Crystal & Space group & Case & Theory & Remark & Result \\
\hline
amorphous SiO2 with 2.1 OSiMe3 and 2.1 OH per nm² & - & etch step (*O)3Si(OH) + HF(g) + HF(g) → (*O)2SiF(OH) + *OH + HF(g) (HF breaking the Si-O back bond, with a second HF as the proton's relay), at the Si that starts bonded to O at 1.60, O at 1.61, O at 1.62 and O at 1.65 Å, whose 1.60 Å bond breaks, 1.45 nm² cell & HSE06-D3(BJ)//r2SCAN+rVV10 with a CCSD(T) cluster correction & not checked against measurements; one patch of a glass that a learned potential made; one site of one small amorphous model & total binding energy of the two coadsorbed reactants relative to the free molecules and surface (negative if bound) -0.94 eV; E(separated products) − E(separated reactants) 0.58 eV; final-state energy relative to the separated reactants (products still adsorbed) 0.22 eV \\
TiN & Fm-3m & interstitial Ir & PBEsol on r2SCAN geometries & not checked against measurements & solution energy of Ir relative to bulk Ir 10.92 eV \\
free-standing hexagonal BN monolayer with one B atom replaced by Y & - & - & HSE06 hybrid DFT & such sites, shapes and spins missed their lab check & total spin magnetization for charge state +1 1 μ_B; shortest Y–N interatomic distance at charge +1 2.07 Å; net atomic charge of Y from Bader analysis, charge state +1 2.04 e; total spin magnetization for charge state 0 0.0 μ_B; shortest Y–N interatomic distance at charge 0 2.08 Å; net atomic charge of Y from Bader analysis, charge state 0 1.99 e \\
O vacancy with added NH near the interface of SiO2 on Si(001) (model 2) & - & within non-crystalline SiO$_2$, 0.2 Å from interface no. 1 & HSE06 hybrid DFT & one site in one model; one charge is only metastable; the passivant doesn't stay bonded at the defect; this method missed its lab check & (0/-1) charge transition level above the Si VBM 3.02 eV; (0/-2) charge transition level above the Si VBM 2.12 eV; (-1/-2) charge transition level above the Si VBM 1.21 eV \\